AlSiCN [P3m1, trigonal] / HSE06 / maximum directional lattice thermal conductivity κ_lat at T = 300 K (BTE with HSE06 force constants) 350.25 W/m-K
SnZn3Cs2P4 [Cm, monoclinic], temperature: 300 / HSE06 / maximum directional lattice thermal conductivity κ_lat at T = 300 K (BTE with HSE06 force constants) 2.43 W/m-K / Tr(κ_L)/3 of the isotope-pure crystal at 300 K from the phonon Boltzmann equation with HSE06 1.67 W/m-K / Γ_4ph/Γ_total of heat-carrying modes (300 K, BTE, HSE06) 16.0 % / phonon mean free path at 50% cumulative lattice thermal conductivity at 300 K (BTE, HSE06) 19.3 nm / BTE-calculated a-axis lattice thermal conductivity κ_L at T = 300 K at the HSE06 level 1.00 W/m-K / HSE06 phonon thermal conductivity in the b direction at 300 K from Boltzmann transport theory 2.43 W/m-K
TiZn2ON2 [Cmc21, orthorhombic] / HSE06 / maximum directional lattice thermal conductivity κ_lat at T = 300 K (BTE with HSE06 force constants) 7.00 W/m-K
indium pyrosilicate [C2/m, monoclinic], temperature: 300 / HSE06 / maximum directional lattice thermal conductivity κ_lat at T = 300 K (BTE with HSE06 force constants) 10.59 W/m-K / Tr(κ_L)/3 of the isotope-pure crystal at 300 K from the phonon Boltzmann equation with HSE06 8.96 W/m-K / Γ_4ph/Γ_total of heat-carrying modes (300 K, BTE, HSE06) 10.7 % / phonon mean free path at 50% cumulative lattice thermal conductivity at 300 K (BTE, HSE06) 50.9 nm / BTE-calculated a-axis lattice thermal conductivity κ_L at T = 300 K at the HSE06 level 8.30 W/m-K / HSE06 phonon thermal conductivity in the b direction at 300 K from Boltzmann transport theory 7.95 W/m-K
monazite-type bismuth orthophosphate [P21/c, monoclinic], temperature: 300 / HSE06 / maximum directional lattice thermal conductivity κ_lat at T = 300 K (BTE with HSE06 force constants) 1.52 W/m-K / Tr(κ_L)/3 of the isotope-pure crystal at 300 K from the phonon Boltzmann equation with HSE06 1.22 W/m-K / Γ_4ph/Γ_total of heat-carrying modes (300 K, BTE, HSE06) 15.7 % / phonon mean free path at 50% cumulative lattice thermal conductivity at 300 K (BTE, HSE06) 1.4 nm / BTE-calculated a-axis lattice thermal conductivity κ_L at T = 300 K at the HSE06 level 1.48 W/m-K / HSE06 phonon thermal conductivity in the b direction at 300 K from Boltzmann transport theory 1.13 W/m-K
PtSr4O6 [R-3c, rhombohedral] / HSE06 / maximum directional lattice thermal conductivity κ_lat at T = 300 K (BTE with HSE06 force constants) 3.61 W/m-K
CuGeAsSe [Pmn21, orthorhombic], temperature: 300 / HSE06 (remark: without scattering by electrons) / maximum directional lattice thermal conductivity κ_lat at T = 300 K (BTE with HSE06 force constants) 9.48 W/m-K / Tr(κ_L)/3 of the isotope-pure crystal at 300 K from the phonon Boltzmann equation with HSE06 8.41 W/m-K / BTE-calculated a-axis lattice thermal conductivity κ_L at T = 300 K at the HSE06 level 9.48 W/m-K / HSE06 phonon thermal conductivity in the b direction at 300 K from Boltzmann transport theory 7.02 W/m-K / BTE-predicted c-direction phonon thermal conductivity κ_ph at 300 K in HSE06 8.36 W/m-K
hafnium(IV) silicate [I41/amd, tetragonal] / HSE06 / maximum directional lattice thermal conductivity κ_lat at T = 300 K (BTE with HSE06 force constants) 22.22 W/m-K